Simulation summary

Within HSE06 at r²SCAN's lattice, the H-Li pair (H_{i}–Li_{Ga}) in gallium nitride (-1 charge state, C_3v configuration) is found to have a H-N bond distance at the defect site of 1.010 angstrom and a Li-H bond distance at the defect site of 1.822 angstrom. The H-N pair (H_{i}–N_{O}) in α-quartz silica (P3_221) (C1-symmetric defect with net charge 0) was studied in HSE06 at r²SCAN's lattice, where its H-N bond distance at the defect site equals 1.014 angstrom and its H···O distance from the defect H atom to the nearest acceptor it points toward equals 2.384 angstrom. Ga on Al's site next to interstitial H in wurtzite AlN (P63mc) (charge +1, Cs symmetry) was studied in RPBE at r²SCAN's lattice (remark: the structure may be metastable in r2SCAN), where its H-N bond distance at the defect site equals 1.015 angstrom and its H···N distance from the defect H atom to the nearest acceptor it points toward equals 2.494 angstrom.